Simulation summary

Within r2SCAN+D3(BJ), ZrSnSSe3 (Cm) (-0.8% biaxial strain in the (100) plane) is found to have a volume per atom of 25.3 Å3/atom.
Within SG4, Pb4CdSe2Te3 (R3m, no. 160) is found to have a CBM effective mass of 0.55 m₀.
Within rev-vdW-DF2, ZrSe2 (R-3m) is found to have a VRH shear modulus G of 14.88 GPa, a Young's modulus E in the Hill approximation of 38.52 GPa, a stiffness matrix element C11 of 103.7 GPa, a stiffness matrix element C12 of 21.87 GPa, a stiffness matrix element C13 of 9.17 GPa and a stiffness matrix element C33 of 34.65 GPa.
C3H12InN (R3m) was studied in HSE06+D3, where its crystallographic density D_x equals 1.654 g/cc, its mean NN distance equals 1.265 Å, its a equals 9.163 Å, its c-axis lattice parameter equals 7.332 Å and its average distance from the In site to its 3 nearest neighbors equals 1.735 Å.
Ge4S2SeTe (R3m, no. 160) (R3m order with 30% unlike pairs) was studied in PET-MAD-S 1.6 (machine-learned potential), where its total energy minus that of the R3m configuration in which 20% of pairs are unlike equals 0.812 meV atom⁻¹.
Within DFT-PBEsol, Cr3NbTi2N6 (P3m1, no. 156) is found to have a volume per atom of 9.1 Å3/atom.
ST12 silicon was studied in DFT-PBEsol, where its median photon energy of the optical transitions equals 2.725 eV.
calcium hafnium sulfide (R-3, no. 148) was studied in DFT-HSE06, where its crystallographic density D_x equals 4.436 g/cc, its mean NN distance equals 2.567 Å, its a equals 6.630 Å, its c-axis lattice parameter equals 18.57 Å and its average distance from the Ca site to its 6 nearest neighbors equals 2.837 Å.